DFT results

## ZrTiPTe₂ (#160)
DFT (LDA) results
mean atomic volume: 22.2 Å³/atom

## Cs4SnS4 (P-43m)
DFT (PBEsol) results
mean atomic volume: 36.9 Å³/atom

## HfSrSe₆, neutral selenium-site vacancy (4-fold site) in a sheet, 32-atom cell
DFT (r2SCAN) results
remark: doubtful
workfunction: 4.95 eV

## Pb₃S₂Se(112̄0) surface (#164), 8.4 Å film
hybrid DFT (HSE06) results
E_vac − E_VBM: 4.99 eV

## SiSn (Ama2), (100) surface, 4.2 Å film, hydrogen-capped
WC results
conduction band minimum below the vacuum level: 3.00 eV

## Ru₂P (diruthenium phosphide) (#225), (111) surface, 12.7 Å film
r²SCAN+rVV10 results
workfunction: 4.83 eV

## MoW₂Ge₂Si₄(010) surface (#44), 14.7 Å film
DFT (PBE) results
workfunction: 4.84 eV

## Ge3N4 (P31c), neutral Ge vacancy (site 2 of 2), 28-atom cell
DFT (r2SCAN) results
calculated maximum bandgap in the neighbourhood of the Fermi energy: 1.180 eV
calculated gap between the highest occupied and lowest unoccupied levels: 0.671 eV

## InScN₂ (#141), neutral antisite indium on the scandium sublattice, 32-atom cell, from the pure elements
PET-MAD-S 1.6 (machine-learned potential) results
formation enthalpy: 4.63 eV

## wurtzite aluminum phosphide(101̄0) surface (#186), 10.0 Å film
DFT (PBEsol) results
calculated E_gap: 1.75 eV
experiment: bulk AlP (F-43m): band gap = 2.5 eV (300 K)

## Nb₂Ta₃(001) surface (#12), 5.1 Å film
DFT (PBEsol) results
remark: doubtful: it includes the strain energy of another functional's geometry
surface formation energy: 2.87 J/m²

## RbCsO₂ (#44)
HSE03 results
remark: doubtful: it includes the strain energy of another functional's geometry
mixing energy relative to CsO and RbO in the Immm structure: 6.924 meV atom⁻¹

## W₃Nb₂(010) surface (#69), 6.8 Å film
DFT (r2SCAN) results
remark: doubtful: it includes the strain energy of another functional's geometry
surface formation energy: 3.14 J/m²

## AlGaInN₃ (#156), germanium substituting for aluminum, 1 in 4
DFT (PBEsol) results
cell length a: 3.275 angstrom
lattice parameter c: 8.111 angstrom
average bond length at the dopant site (4 nearest neighbors): 1.955 angstrom
change in average atomic volume: 1.504 %

## Cu₄Pt (#166)
DFT (LDA) results
remark: without LO-TO splitting
highest optical phonon frequency at Γ: 268 1/cm

## NiPtSi₂(100) surface (#31), 3.5 Å film
DFT (PBEsol) results
workfunction: 4.68 eV

## CdGeO₃ (cadmium metagermanate) (#167), (112̄0) surface, 10.6 Å film
DFT (r2SCAN) results
remark: doubtful: the cells may differ in a second way, such as a distortion that only some of them made, so their differences needn't come from the stated change
calculated E_gap: 1.57 eV

## indium antimonide-I(110) surface, 11.5 Å film
r²SCAN+rVV10 results
calculated E_gap: 0.79 eV
experiment: bulk InSb (sphalerite, F-43m): band gap = 0.18 eV (at Γ)

## Al₄Sb₃As (#215), neutral antisite arsenic on the antimony sublattice, 32-atom cell, from the pure elements
DFT (LDA) results
remark: doubtful: it includes the strain energy of another functional's geometry
formation enthalpy: -0.37 eV

## Si₄GeC₃ (#215)
DFT (PBE) results
cell length a: 4.685 angstrom

## AlGa₂As₃ (#8), neutral arsenic-site vacancy (next to 1 Al and 3 Ga), 30-atom cell, from the pure elements
DFT (PBEsol) results
remark: doubtful
formation enthalpy: 3.30 eV

## alpha-lead fluoride(010) surface, 7.7 Å film
DFT (r2SCAN) results
E_vac − E_VBM: 6.85 eV

## Ga5PAs4 (R3m)
PET-OMAD-S+D3(BJ) (machine-learned potential) results
polycrystalline shear modulus in the Voigt-Reuss-Hill approximation: 39.03 GPa
E_VRH: 99.41 GPa
elastic constant C11: 134.4 GPa
elastic constant C12: 47.40 GPa
elastic constant C13: 38.00 GPa
elastic constant C33: 142.7 GPa

## NbTa₂N₃(101̄0) surface (#189), 9.0 Å film
DFT (PBEsol) results
workfunction: 4.70 eV

## Zn₃SnMg₂S₃Se₃(101̄0) surface (#157), 6.0 Å film
r²SCAN+D3(BJ)-ATM results
remark: doubtful: it includes the strain energy of another functional's geometry
surface formation energy: 0.48 J/m²

## CaV₂O₆ (calcium metavanadate) (#12), neutral oxygen-site vacancy (site 1 of 3), 27-atom cell
PW91 results
total spin moment per cell: 2 μ_B
maximum local spin moment: 0.725 μ_B

## Al₄CuAu(110) surface (#67), 4.4 Å film
DFT (PBEsol) results
surface formation energy: 1.15 J/m²

## SnKP (#186), neutral tin-site vacancy, 24-atom cell, from the pure elements
DFT (PBEsol) results
remark: doubtful
formation enthalpy: 2.68 eV

## Cr, (001) film, about 10 Å thick, with Ni for the outermost Cr
DFT (r2SCAN) results
remark: doubtful
workfunction: 4.18 eV

## Al₃Cu₂(010) surface (#12), 13.1 Å film
PBE+D3(BJ) results
workfunction: 4.15 eV

## SiO2 (P1), N substituting for O (site 3 of 8), 1 in 16
DFT (PBE) results
substitution energy: 5.29 eV

## AlIn₂P₂Sb (#107), neutral hydrogen at an interstitial site, 30-atom cell, from the pure elements
r²SCAN+D3(BJ)+SOC results
remark: doubtful: it includes the strain energy of another functional's geometry
formation enthalpy: -0.24 eV